{"compound": "SnPbSi2Te6", "space_group": "P312", "method": "BEEF-vdW", "remark": "doubtful: the cell and its end members may not have kept one structure", "excess enthalpy over a mechanical mixture of P-31m SnSiTe3 and P-31m PbSiTe3 [meV atom⁻¹]": -13.67}